DFT results

[PBEsol] Ga₅AlN₆ in Cm: mh* (harmonic average over directions) = 0.469 m_0
[HSE06@PBE] wurtzite MgTe in P6₃mc, (101̄0) surface plane, film 4.0 angstroms in thickness: valence band maximum below the vacuum level = 6.3 eV
[PBE] GeSi₅ in P2/m, neutral silicon-on-germanium antisite defect (Si_Ge), 24-site supercell, μ_Si at the Si-rich limit: energy of formation = 0.0 eV
[PBE] MgFeB4 in P6/mmm, (11-20) surface, 6.0 Å film: surface formation energy = 1.8 J/m2
[PBE] SrAg4PbO4 in C2, N substituting for O (3-fold site), 1 in 12: a-axis length = 8.959 Å, b lattice parameter = 9.065 Å, cell length c = 6.398 Å, mean dopant-site bond length (CN = 2) = 2.036 Å, change in average atomic volume = 0.458 %
[PBEsol] Pb₄SnSe₅ in R3̄m: average volume per atom = 28 Å³/atom
[PBEsol] ordered Cs₀.₂₅Rb₀.₇₅F in Pm3̄m: enthalpy of formation = -2.7 eV per atom
[PBE] In2Al3As4Sb in R3m, (11-20) surface, 4.3 Å film: mean distance to the closest neighbouring atom = 2.494 Å, slab thickness d between the centres of the outermost atoms = 3.005 Å, minimum interatomic distance = 2.418 Å